First-principles data

With r²SCAN, we obtain for La on B's site in Al7BN8 (space group Cm) (an ordered alloy) (remark: this charge state isn't settled) a distance from the La atom to its nearest neighbour, N (charge -2) of 2.29 Å and a displacement of the La atom from the lattice site (charge -2) of 0.07 Å.